Formula & Case & Theory & Remark & Result \\
\hline
AlHF* → AlF* + H* on Al/Rh-terminated RhAl(110) & - & harmonic transition-state theory on optB88-vdW//rev-vdW-DF2 & the same calculation in rev-vdW-DF2 missed its lab check on barriers; a bond is so stretched that an adsorbate may be little more than its pieces & log10 of the forward rate constant in s⁻¹ (200 °C) 13.0; log10 of the forward rate constant in s⁻¹ (300 °C) 13.0; log10 of the forward rate constant in s⁻¹ (400 °C) 13.0 \\
SiC(ads) → C(ads) + Si(ads) over Al-terminated Al3Ti (110) & - & harmonic transition-state theory on optB88-vdW//rev-vdW-DF2 & the same calculation in rev-vdW-DF2 missed its lab check on barriers & log10 of the forward rate constant in s⁻¹ (200 °C) 2.4; log10 of the forward rate constant in s⁻¹ (300 °C) 4.3; log10 of the forward rate constant in s⁻¹ (400 °C) 5.6; log10 of the backward rate constant in s⁻¹ (300 °C, per site at unit coverages) 9.4 \\
the reaction CCHCHCCCO* → CCHCHCC* + CO* on Ir(211) & - & harmonic transition-state theory on optB88-vdW//rev-vdW-DF2 & the same calculation in rev-vdW-DF2 missed its lab check on barriers & log10 of the forward rate constant in s⁻¹ (200 °C) 12.6; log10 of the forward rate constant in s⁻¹ (300 °C) 12.8; log10 of the forward rate constant in s⁻¹ (400 °C) 13.0; log10 of the backward rate constant in s⁻¹ (300 °C, per site at unit coverages) -0.8 \\
reaction Ru(dmpd)2* + O* → Ru(CH3C(CH)CHC(CH2)CH3)(dmpd)* + OH* on Ru(10-15) & dmpd: 2,4-dimethylpentadienyl & harmonic transition-state theory on rev-vdW-DF2 & this method missed its lab check on barriers; a much lower path may exist & log10 of the forward rate constant in s⁻¹ (200 °C, per site at unit coverages) -3.4; log10 of the forward rate constant in s⁻¹ (300 °C, per site at unit coverages) -0.6; log10 of the forward rate constant in s⁻¹ (400 °C, per site at unit coverages) 1.3; log10 of the backward rate constant in s⁻¹ (300 °C, per site at unit coverages) -10.7 \\
cleavage of the Al–CH3CH(CH2)CH3 bond in adsorbed Al(CH3CH(CH2)CH3)F2, yielding AlF2* + CH3CH(CH2)CH3*, on Al/Ir-terminated IrAl(110) & - & harmonic transition-state theory on RPBE//rev-vdW-DF2 & an earlier saddle may be higher; no saddle was found on the path & log10 of the forward rate constant in s⁻¹ (200 °C) 7.7; log10 of the forward rate constant in s⁻¹ (300 °C) 8.8; log10 of the forward rate constant in s⁻¹ (400 °C) 9.5; log10 of the backward rate constant in s⁻¹ (300 °C, per site at unit coverages) 7.6; log10 of the reaction probability per collision from the gas (300 °C) -0.2 \\
the reaction Ti(CH3CH(CH3)O)4* → Ti(CH3CH(CH3)O)3(CH3C(CH3)O)* + H* on Si-terminated C54-TiSi2(111) & - & harmonic transition-state theory on RPBE//rev-vdW-DF2 & DFT didn't follow the whole path; the reactant is unbound in this method, so this means little & log10 of the forward rate constant in s⁻¹ (200 °C) -0.6; log10 of the forward rate constant in s⁻¹ (300 °C) 1.7; log10 of the forward rate constant in s⁻¹ (400 °C) 3.4 \\
surface reaction CHCHC_ads → CCHC_ads + H_ads on single-crystal Rh(211) & - & harmonic transition-state theory on RPBE//rev-vdW-DF2 & - & log10 of the forward rate constant in s⁻¹ (200 °C) 2.9; log10 of the forward rate constant in s⁻¹ (300 °C) 4.8; log10 of the forward rate constant in s⁻¹ (400 °C) 6.1; log10 of the backward rate constant in s⁻¹ (300 °C, per site at unit coverages) 7.5 \\
reaction TaI* + H* → Ta* + HI* on N-terminated ε-TaN(10-11) & - & harmonic transition-state theory on r²SCAN+rVV10//rev-vdW-DF2 & the same calculation in rev-vdW-DF2 missed its lab check on barriers; no saddle, and the path may rise further & log10 of the forward rate constant in s⁻¹ (200 °C, per site at unit coverages) -25.2; log10 of the forward rate constant in s⁻¹ (300 °C, per site at unit coverages) -18.3; log10 of the forward rate constant in s⁻¹ (400 °C, per site at unit coverages) -13.4; log10 of the backward rate constant in s⁻¹ (300 °C, per site at unit coverages) 7.4 \\
reaction AlH(N(CH3)2)* → Al(N(CH3)2)* + H* on Al-terminated Al3Ta(110) & - & harmonic transition-state theory on rev-vdW-DF2 & this method missed its lab check on barriers & log10 of the forward rate constant in s⁻¹ (200 °C) 4.6; log10 of the forward rate constant in s⁻¹ (300 °C) 6.1; log10 of the forward rate constant in s⁻¹ (400 °C) 7.1 \\
ligand dissociation step Ru(cyclo[CCHCHCHCHCH])(ad) → cyclo[CCHCHCHCHCH](ad) + Ru(ad) on the Al-terminated (100) facet of RuAl & - & harmonic transition-state theory on r²SCAN+rVV10//rev-vdW-DF2 & the same calculation in rev-vdW-DF2 missed its lab check on barriers; only an estimate, as no saddle converged & log10 of the forward rate constant in s⁻¹ (200 °C) 1.3; log10 of the forward rate constant in s⁻¹ (300 °C) 3.4; log10 of the forward rate constant in s⁻¹ (400 °C) 4.9; log10 of the backward rate constant in s⁻¹ (300 °C, per site at unit coverages) 11.8 \\
HF* → F* + H* on the Si-terminated PtSi(011) surface (b < a < c setting) & - & harmonic transition-state theory on r²SCAN+rVV10//rev-vdW-DF2 & the same calculation in rev-vdW-DF2 missed its lab check on barriers & log10 of the forward rate constant in s⁻¹ (200 °C) 9.8; log10 of the forward rate constant in s⁻¹ (300 °C) 10.0; log10 of the forward rate constant in s⁻¹ (400 °C) 10.2; log10 of the backward rate constant in s⁻¹ (300 °C, per site at unit coverages) -11.3; log10 of the reaction probability per collision from the gas (300 °C) -1.7 \\
the reaction NHNH* → NHN* + H* on Ni(111) & - & harmonic transition-state theory on r²SCAN+rVV10//rev-vdW-DF2 & the same calculation in rev-vdW-DF2 missed its lab check on barriers & log10 of the forward rate constant in s⁻¹ (200 °C) 3.1; log10 of the forward rate constant in s⁻¹ (300 °C) 4.9; log10 of the forward rate constant in s⁻¹ (400 °C) 6.2; log10 of the backward rate constant in s⁻¹ (300 °C, per site at unit coverages) 4.0; log10 of the reaction probability per collision from the gas (300 °C) 0.0 \\
the reaction Al(N(CH3)2)(hfac)* → Al(N(CH3)2)* + hfac* on Al-terminated θ-CuAl2(001) & hfac: hexafluoroacetylacetonate & harmonic transition-state theory on rev-vdW-DF2 & this method missed its lab check on barriers; the barrier may be too low, as DFT didn't follow the whole path; the barrier may be far too high, as the path may not begin at the reactant's lowest pose & log10 of the forward rate constant in s⁻¹ (200 °C) 2.3; log10 of the forward rate constant in s⁻¹ (300 °C) 4.2; log10 of the forward rate constant in s⁻¹ (400 °C) 5.5 \\
*NH3 → *NH2 + *H on NH*-precovered Mo(110), 12.5 NH* nm⁻² & 1.12 nm² surface supercell & harmonic transition-state theory on optB88-vdW//rev-vdW-DF2 & the same calculation in rev-vdW-DF2 missed its lab check on clean surfaces' barriers & log10 of the forward rate constant in s⁻¹ (200 °C) 3.6; log10 of the forward rate constant in s⁻¹ (300 °C) 5.2; log10 of the forward rate constant in s⁻¹ (400 °C) 6.4; log10 of the backward rate constant in s⁻¹ (300 °C, per site at unit coverages) 1.5; log10 of the reaction probability per collision from the gas (300 °C, if the layer doesn't block it) -6.3 \\
reaction Hf(Cp)* → Hf(cyclo[CCHCHCHCH])* + H* on Si-terminated HfSi(210) (axes b < c < a) & - & harmonic transition-state theory on RPBE//rev-vdW-DF2 & - & log10 of the forward rate constant in s⁻¹ (200 °C) 2.6; log10 of the forward rate constant in s⁻¹ (300 °C) 4.3; log10 of the forward rate constant in s⁻¹ (400 °C) 5.5; log10 of the backward rate constant in s⁻¹ (300 °C, per site at unit coverages) 10.5 \\
Ti(CH3)2* → Ti(CH2)(CH3)* + H* on N/Ti-terminated TiN(100) & - & harmonic transition-state theory on rev-vdW-DF2 & this method missed its lab check on barriers; the barrier may be too low, as DFT didn't follow the whole path & log10 of the forward rate constant in s⁻¹ (200 °C) 3.4; log10 of the forward rate constant in s⁻¹ (300 °C) 5.1; log10 of the forward rate constant in s⁻¹ (400 °C) 6.4 \\
surface reaction Ni(PF3)3_ads → Ni(PF3)2_ads + PF3_ads on NiSi2(111), Si termination & - & harmonic transition-state theory on r²SCAN+rVV10//rev-vdW-DF2 & the same calculation in rev-vdW-DF2 missed its lab check on barriers; the saddle has no imaginary mode on a rigid slab & log10 of the forward rate constant in s⁻¹ (200 °C) 11.2; log10 of the forward rate constant in s⁻¹ (300 °C) 11.4; log10 of the forward rate constant in s⁻¹ (400 °C) 11.6; log10 of the backward rate constant in s⁻¹ (300 °C, per site at unit coverages) 11.7 \\
Al(CH3)2F* → Al(CH3)2* + F* on Al/Ni-terminated NiAl(110) & - & harmonic transition-state theory on RPBE//rev-vdW-DF2 & - & log10 of the forward rate constant in s⁻¹ (200 °C) 8.3; log10 of the forward rate constant in s⁻¹ (300 °C) 9.2; log10 of the forward rate constant in s⁻¹ (400 °C) 9.8; log10 of the backward rate constant in s⁻¹ (300 °C, per site at unit coverages) 12.1; log10 of the reaction probability per collision from the gas (300 °C) -4.5 \\
SiF3I(ads) → SiF3(ads) + I(ads) on Si-terminated RhSi(011) (MnP type, axes b < a < c) & - & harmonic transition-state theory on r²SCAN+rVV10//rev-vdW-DF2 & the same calculation in rev-vdW-DF2 missed its lab check on barriers & log10 of the forward rate constant in s⁻¹ (200 °C) 7.5; log10 of the forward rate constant in s⁻¹ (300 °C) 8.4; log10 of the forward rate constant in s⁻¹ (400 °C) 9.0; log10 of the backward rate constant in s⁻¹ (300 °C, per site at unit coverages) -4.2; log10 of the reaction probability per collision from the gas (300 °C) -3.7 \\
surface reaction CH3N(CH3)CH2CH_ads → N(CH3)2_ads + CH2CH_ads on CoSi2(111), Si termination & - & harmonic transition-state theory on r²SCAN+rVV10//rev-vdW-DF2 & the same calculation in rev-vdW-DF2 missed its lab check on barriers; no saddle was found on the path & log10 of the forward rate constant in s⁻¹ (200 °C) 6.3; log10 of the forward rate constant in s⁻¹ (300 °C) 8.0; log10 of the forward rate constant in s⁻¹ (400 °C) 9.3; log10 of the backward rate constant in s⁻¹ (300 °C, per site at unit coverages) 6.5 \\
the reaction Cu(hfac)2* + O* → Cu(CF3C(O)CC(CF3)O)(hfac)* + OH* on Cu(111) & hfac: hexafluoroacetylacetonate & harmonic transition-state theory on optB88-vdW//rev-vdW-DF2 & the same calculation in rev-vdW-DF2 missed its lab check on barriers & log10 of the forward rate constant in s⁻¹ (200 °C, per site at unit coverages) 5.8; log10 of the forward rate constant in s⁻¹ (300 °C, per site at unit coverages) 7.0; log10 of the forward rate constant in s⁻¹ (400 °C, per site at unit coverages) 7.9; log10 of the backward rate constant in s⁻¹ (300 °C, per site at unit coverages) 5.9 \\
CCC* dissociation to C2* and C* over Si-terminated tetragonal WSi2 (112) & - & harmonic transition-state theory on rev-vdW-DF2 & this method missed its lab check on barriers; the surface itself rearranges & log10 of the forward rate constant in s⁻¹ (200 °C) -6.8; log10 of the forward rate constant in s⁻¹ (300 °C) -3.3; log10 of the forward rate constant in s⁻¹ (400 °C) -0.8; log10 of the backward rate constant in s⁻¹ (300 °C, per site at unit coverages) 4.5 \\
the reaction Mo(NH)I* → MoNI* + H* on Mo/N-terminated β-Mo2N(001) & - & harmonic transition-state theory on rev-vdW-DF2 & this method missed its lab check on barriers; the program warned about an electronic state & log10 of the forward rate constant in s⁻¹ (200 °C) 3.2; log10 of the forward rate constant in s⁻¹ (300 °C) 4.9; log10 of the forward rate constant in s⁻¹ (400 °C) 6.1; log10 of the backward rate constant in s⁻¹ (300 °C, per site at unit coverages) 3.3 \\
the reaction Ni(CO)3* → Ni(CO)2* + CO* on Ni/Si-terminated NiSi(010) (axes b < a < c) & - & harmonic transition-state theory on rev-vdW-DF2 & this method missed its lab check on barriers & log10 of the forward rate constant in s⁻¹ (200 °C) 11.5; log10 of the forward rate constant in s⁻¹ (300 °C) 11.8; log10 of the forward rate constant in s⁻¹ (400 °C) 12.0; log10 of the backward rate constant in s⁻¹ (300 °C, per site at unit coverages) 8.4 \\